DFT results

When the (100) face of CoAlSi in P2₁/m, no. 11 (NM calculation) is calculated with DFT (r2SCAN), the work function is 4.55 eV.
When the (103) face of DyCo₂Ge₂ in I4/mmm, no. 139 is calculated with DFT (r2SCAN), the work function is 4.37 eV.
When the (102) face of LaSnO in P4/nmm, no. 129 is calculated with r²SCAN+rVV10, the work function is 2.99 eV.
We ran DFT (r2SCAN) on the (302) face of BaCe₂O₄ in Pnma, no. 62 and found that its work function is 2.59 eV.
We ran r²SCAN+rVV10 on the (011̄8) face of La₄Mg₃Sn in R3̄m, no. 166 and found that its work function is 3.15 eV.
When the (210) surface of Sc3GaN in Pm-3m is calculated with DFT (r2SCAN), the work function is 3.30 eV.
We ran DFT (r2SCAN) on the (0001) face of Ti₂NbC₂ in R3̄m, no. 166 and found that its work function is 3.88 eV.
We ran DFT (r2SCAN) on the (100) face of Y₅Si₂Te₂ in Cmce, no. 64 and found that its work function is 3.55 eV.
We ran DFT (r2SCAN) on the (201) face of La₂Pd₂Pb in P4/mbm, no. 127 and found that its work function is 3.23 eV.
When the (061) face of Tb₂MgNi₂Cd₂ in Cmmm, no. 65 (NM calculation) is calculated with DFT (r2SCAN), the work function is 3.49 eV.
We ran DFT (r2SCAN) on the (111) face of TlAg₄Se₃ in P4/mmm, no. 123 and found that its work function is 5.31 eV.
When the (110) face of perovskite-type EuRh₃B is calculated with r²SCAN+rVV10, the work function is 3.86 eV.